Formula, Symmetry, Case, Theory, Result
Sb₂Te₃, -, "recoil event initiated on the antimony sublattice, tetradymite structure, PKA bonded to 6 Te, 140-atom supercell at 0 K, r2SCAN+rVV10 lattice, recoil along [-0.49 -0.51 1 -0.26], 24° from the nearest bond direction, impact parameter 1.3 Å with the Te atom 2.9 Å ahead, single trajectory at 13.1 eV recoil energy", r2SCAN molecular dynamics, instantaneous KE of the primary recoil (t = 78.09 fs) 0.87 eV; instantaneous KE of the primary recoil (t = 113.96 fs) 0.22 eV; instantaneous KE of the primary recoil (t = 172.74 fs) 0.17 eV; instantaneous KE of the primary recoil (t = 261.74 fs) 0.04 eV; instantaneous KE of the primary recoil (t = 389.24 fs) 0.28 eV; instantaneous KE of the primary recoil (t = 576.74 fs) 0.41 eV
GaN, P63mc, "recoiling Ga atom, wurtzite structure, bonded to 4 N, 192-atom cell at 0 K, kicked about 3° off [0001], 3° from pointing at a bonded neighbour, on a line that passes 0.1 Å from the N atom 1.9 Å ahead, one trajectory after a recoil of 42.8 eV", r2SCAN molecular dynamics, instantaneous KE of the primary recoil (t = 5.17 fs) 36.87 eV; instantaneous KE of the primary recoil (t = 8.34 fs) 24.86 eV; instantaneous KE of the primary recoil (t = 11.91 fs) 15.69 eV; instantaneous KE of the primary recoil (t = 17.6 fs) 11.39 eV; instantaneous KE of the primary recoil (t = 25.89 fs) 7.89 eV; instantaneous KE of the primary recoil (t = 38.15 fs) 0.84 eV
HfO₂ (hafnium oxide), -, "recoil event initiated on the oxygen sublattice, baddeleyite-type monoclinic phase with a < b < c and β = 99°, 192-atom cell, T = 0 K, one run, primary knock-on atom bonded to 3 Hf, launched with 22.6 eV at ~3° off [010] and 40° from head-on with a bonded neighbour, aimed to miss the O atom 2.5 Å ahead by 1.2 Å", r2SCAN molecular dynamics, instantaneous KE of the primary recoil (t = 27.69 fs) 2.71 eV; instantaneous KE of the primary recoil (t = 41.2 fs) 1.48 eV; instantaneous KE of the primary recoil (t = 63.52 fs) 0.36 eV; instantaneous KE of the primary recoil (t = 95.12 fs) 1.19 eV; instantaneous KE of the primary recoil (t = 138.59 fs) 0.24 eV; instantaneous KE of the primary recoil (t = 209.28 fs) 0.36 eV